Simulation summary

Task: estimate the r2SCAN result for an O atom (bonded to 3 In and 1 Ga; 2.43 Å from the defect) at an O vacancy (charge +2; the missing O was bonded to 2 In and 1 Ga; nearest metals In at 2.3 Å, Ga at 2.4 Å, In at 2.4 Å, In at 2.7 Å and Ga at 3.5 Å) in amorphous multicomponent oxide with In, Ga and Zn cations in a mole ratio of 2:1:1 (remark: such values missed their lab check; a learned potential made the glass; includes a lasting rearrangement of the glass).
Answer: ¹⁷O C_Q 3.73 MHz and quadrupolar asymmetry 0.85

Q: What does LAK on r²SCAN geometries give for an O atom (bonded to 2 In and 2 Zn; 3.07 Å from the defect) at interstitial H (charge -1; as a hydroxyl; nearest metals Zn at 2.2 Å, Zn at 2.3 Å, In at 2.5 Å, In at 2.6 Å and In at 2.7 Å) in amorphous InGaZnO4 (cooled at 270 K/ps) (remark: such values missed their lab check; a learned potential made the glass; metals trap two of the electrons, and in HSE06 such forms are almost never as stable as charge +1; includes a lasting rearrangement of the glass)?
A: The ¹⁷O C_Q is -1.95 MHz.

Q: What does HSE06 on r²SCAN geometries give for an O atom (bonded to 3 In; 1.87 Å from the defect) at interstitial H (charge -1; as a hydroxyl; nearest metals Zn at 2.5 Å, Zn at 2.6 Å, In at 2.6 Å, In at 2.6 Å and In at 2.8 Å) in amorphous indium-zinc oxide (2:1 In:Zn) (remark: such values missed their lab check; a learned potential made the glass; it may ionize in a larger cell; metals trap two of the electrons, and in HSE06 such forms are almost never as stable as charge +1; includes a lasting rearrangement of the glass)?
A: The ¹⁷O C_Q is 4.17 MHz.

Task: estimate the r²SCAN with semicore states result for an O atom (bonded to 3 In and 1 Ga at 1.85 to 2.32 Å) in amorphous indium-gallium oxide (3:1 In:Ga) (quenched sample no. 4, free of defects) (remark: such values missed their lab check; a learned potential made the glass).
Answer: ¹⁷O C_Q -2.52 MHz

Q: What does LAK on r²SCAN geometries give for an O atom (bonded to 2 In and 1 Ga; 3.74 Å from the defect) at interstitial H (charge -1; as H on metal; nearest metals Zn at 1.7 Å, Zn at 1.8 Å, Ga at 2.2 Å, Zn at 2.9 Å and Zn at 3.1 Å) in amorphous In-Ga-Zn oxide (In:Ga:Zn = 1:1:2) (remark: such values missed their lab check; a learned potential made the glass; usually not the lowest form at this charge; includes a lasting rearrangement of the glass)?
A: The ¹⁷O C_Q is 4.06 MHz.

Task: estimate the LAK on r²SCAN geometries result for an O atom (bonded to 2 In and 1 Zn; to 1 In and 2 Zn without the defect; 2.61 Å from the defect) at interstitial H (charge -1; as H on metal; nearest metals Zn at 1.7 Å, Zn at 1.7 Å, Zn at 1.8 Å, In at 2.9 Å and Zn at 3.3 Å) in amorphous In-Ga-Zn oxide (In:Ga:Zn = 5:1:6) (remark: such values missed their lab check; a learned potential made the glass; usually not the lowest form at this charge; includes a lasting rearrangement of the glass).
Answer: ¹⁷O C_Q 3.32 MHz

Task: estimate the LAK on r²SCAN geometries result for an O atom (bonded to 2 In and 1 Ga at 1.83 to 2.18 Å) in amorphous multicomponent oxide with In, Ga and Zn cations in a mole ratio of 4:1:1 (quenched sample no. 3, free of defects) (remark: such values missed their lab check; a learned potential made the glass).
Answer: ¹⁷O C_Q 4.28 MHz

Q: What does LAK on r²SCAN geometries give for an O atom (bonded to 2 In and 2 Ga; 2.91 Å from the defect) at interstitial H (charge -1; as a hydroxyl; nearest metals Ga at 2.4 Å, Ga at 2.4 Å, Ga at 2.6 Å, In at 2.9 Å and In at 3.1 Å) in amorphous indium-gallium oxide (1:1 In:Ga) (remark: such values missed their lab check; a learned potential made the glass; it may ionize in a larger cell; metals trap two of the electrons, and in HSE06 such forms are almost never as stable as charge +1; includes a lasting rearrangement of the glass)?
A: The ¹⁷O C_Q is 2.71 MHz.

Task: estimate the HSE06 on r²SCAN geometries result for an O atom (bonded to 4 In at 2.11 to 2.36 Å) in amorphous In2O3 (defect-free, quenched sample 3) (remark: such values missed their lab check; a learned potential made the glass).
Answer: ¹⁷O C_Q -2.21 MHz

Task: estimate the LAK on r²SCAN geometries result for an O atom (bonded to 4 In; 2.83 Å from the defect) at an O vacancy holding one H (charge +1; as H on metal; the missing O was bonded to 4 In; nearest metals In at 2.1 Å, In at 2.3 Å, In at 2.3 Å, In at 2.5 Å and Ga at 3.5 Å) in amorphous multicomponent oxide with In, Ga and Zn cations in a mole ratio of 3:1:2 (remark: such values missed their lab check; a learned potential made the glass).
Answer: ¹⁷O C_Q -1.62 MHz

Task: estimate the LAK on r²SCAN geometries result for an O atom (bonded to 2 Ga and 1 Zn; 3.84 Å from the defect) at an O vacancy holding two H (charge 0; as two H on metals; the missing O was bonded to 2 In and 1 Ga; nearest metals In at 1.8 Å, Ga at 1.8 Å, In at 2.3 Å, Ga at 3.1 Å and Ga at 3.2 Å) in amorphous In-Ga-Zn oxide (In:Ga:Zn = 1:3:2) (remark: such values missed their lab check; a learned potential made the glass).
Answer: ¹⁷O C_Q 4.98 MHz

Q: What does LAK on r²SCAN geometries give for an O atom (bonded to 2 In and 1 Ga; 2.96 Å from the defect) at an O vacancy (charge 0; the missing O was bonded to 2 In, 1 Ga and 1 Zn; nearest metals Zn at 1.7 Å, Ga at 1.7 Å, In at 2.6 Å, In at 3.0 Å and In at 3.7 Å) in amorphous multicomponent oxide with In, Ga and Zn cations in a mole ratio of 3:2:1 (remark: such values missed their lab check; a learned potential made the glass)?
A: The ¹⁷O C_Q is 4.44 MHz.

Q: What does HSE06 on r²SCAN geometries give for an O atom (bonded to 3 In and 1 Zn; 3.59 Å from the defect) at interstitial H (charge -1; as a hydroxyl; nearest metals Zn at 2.4 Å, Zn at 2.5 Å, In at 2.5 Å, In at 2.6 Å and In at 2.7 Å) in amorphous indium-zinc oxide (1:1 In:Zn) (remark: such values missed their lab check; a learned potential made the glass; it may ionize in a larger cell; metals trap two of the electrons, and in HSE06 such forms are almost never as stable as charge +1; includes a lasting rearrangement of the glass)?
A: The ¹⁷O C_Q is 2.56 MHz.

Task: estimate the r2SCAN result for an O atom (bonded to 1 In and 3 Zn; 3.08 Å from the defect) at an O vacancy holding two H (charge +2; as one H on metal and a hydroxyl; the missing O was bonded to 1 In and 3 Zn; nearest metals Zn at 1.9 Å, Zn at 1.9 Å, In at 2.4 Å, Zn at 2.5 Å and Zn at 3.0 Å) in amorphous indium-zinc oxide (1:3 In:Zn) (remark: such values missed their lab check; a learned potential made the glass).
Answer: ¹⁷O C_Q 1.14 MHz and quadrupolar asymmetry 0.68

Q: What does r2SCAN give for an O atom (bonded to 3 In at 2.08 to 2.16 Å) in amorphous In-Ga-Zn oxide (In:Ga:Zn = 10:1:1) (defect-free, quenched sample 2) (remark: such values missed their lab check; a learned potential made the glass)?
A: The ¹⁷O C_Q is 5.14 MHz and the quadrupolar asymmetry is 0.57.

Task: estimate the r2SCAN result for an O atom (bonded to 1 Ga and 3 Zn; 3.87 Å from the defect) at interstitial H (charge -1; as a hydroxyl; nearest metals Zn at 2.4 Å, Zn at 2.4 Å, Zn at 2.4 Å, Ga at 2.9 Å and Zn at 2.9 Å) in amorphous gallium-zinc oxide (1:5 Ga:Zn) (remark: such values missed their lab check; a learned potential made the glass; metals trap two of the electrons, and in HSE06 such forms are almost never as stable as charge +1).
Answer: ¹⁷O C_Q 2.05 MHz and quadrupolar asymmetry 0.77

Task: estimate the r²SCAN with semicore states result for an O atom (bonded to 3 Ga at 1.81 to 1.97 Å) in Ga₂O₃ in the amorphous state (quenched sample no. 4, free of defects) (remark: such values missed their lab check; a learned potential made the glass).
Answer: ¹⁷O C_Q 5.57 MHz

Q: What does r2SCAN give for an O atom (bonded to 2 In and 1 Ga; 2.83 Å from the defect) at an O vacancy (charge +2; the missing O was bonded to 3 In and 1 Ga; nearest metals Ga at 2.1 Å, In at 2.4 Å, In at 2.6 Å, Ga at 3.2 Å and In at 3.3 Å) in amorphous indium-gallium oxide (2:1 In:Ga) (remark: such values missed their lab check; a learned potential made the glass)?
A: The ¹⁷O C_Q is 4.33 MHz and the quadrupolar asymmetry is 0.59.

Q: What does LAK on r²SCAN geometries give for an O atom (bonded to 2 In, 1 Ga and 1 Zn; 3.96 Å from the defect) at interstitial H (charge +1; as a hydroxyl; nearest metals Zn at 2.4 Å, Zn at 2.5 Å, In at 2.8 Å, Ga at 3.0 Å and In at 3.1 Å) in amorphous multicomponent oxide with In, Ga and Zn cations in a mole ratio of 2:1:2 (remark: such values missed their lab check; a learned potential made the glass)?
A: The ¹⁷O C_Q is 1.20 MHz.

Q: What does HSE06 on r²SCAN geometries give for an O atom (bonded to 2 In and 1 Ga; 3.51 Å from the defect) at an O vacancy (charge 0; the missing O was bonded to 2 In and 1 Ga; nearest metals Ga at 1.6 Å, In at 1.8 Å, In at 1.9 Å, In at 3.1 Å and Ga at 3.3 Å) in amorphous In-Ga-Zn oxide (In:Ga:Zn = 4:2:3) (remark: such values missed their lab check; a learned potential made the glass)?
A: The ¹⁷O C_Q is 5.14 MHz.